Calculated properties

According to HSEsol, NaGdSe2 (space group R-3m) has a theoretical band gap of 2.3 eV.
At the HSEsol level, BiAlRbH (space group P3m1) shows a theoretical band gap of 1.3 eV.
At the GFN1-xTB (tight binding) level, MoNbS4 (space group R3m) shows a theoretical band gap of 0.0 eV.
According to r²SCAN+SOC, Ta2Ti2WRu3 (space group P4mm) has a theoretical band gap of 0.0 eV.
At the HSE06 hybrid DFT level, CuUKS3 (space group Cmcm) (uniaxial strain ∥ [001]: +1.5%, transverse dimensions constant) (remark: doubtful) shows a theoretical band gap of 2.2 eV.
According to DFT-LDA, C28F14O6 (space group P21/c) has a theoretical band gap of 0.8 eV.
According to HSE06 hybrid DFT, TiMgTe2 (space group P63/mmc) has a theoretical band gap of 0.2 eV.
According to HISS, Cu5NiCo4 (space group P3m1) has a theoretical band gap of 0.0 eV.
According to PBEsol+D3(BJ), Sr4Te3S (space group Pm-3m) (ε_[001] = +1%, uniaxial) has a theoretical band gap of 1.7 eV.
According to HSE06 hybrid DFT, Nb5Ta (space group P-62m) has a theoretical band gap of 0.0 eV.
According to GGA-PBEsol, γ-MnS (space group P63mc) (at 4.5 GPa) (remark: not the ground state) has a theoretical band gap of 0.0 eV.
At the DSH level, CdBaGeS4 (space group P21/m) shows a theoretical band gap of 3.5 eV. In the lab, CdBaGeS4 (orthorhombic, Fdd2) shows a band gap of 2.58 eV.
According to GGA-PBEsol, Sn4Au3CuLa2 (space group P-4m2) ((110) biaxial strain, ε = +0.8%) has a theoretical band gap of 0.0 eV.
At the HSE06 hybrid DFT level, Sn3WS4Se4 (space group R3m) shows a theoretical band gap of 0.0 eV.
At the HSE06 hybrid DFT level, HfZnCu2S4 (space group I-4) shows a theoretical band gap of 2.4 eV.
According to GW (G0W0 from PBE), ZrHf3O8 (space group P-4m2) ((110) plane strained biaxially by -3%, remaining dimensions unchanged) has a theoretical band gap of 5.8 eV.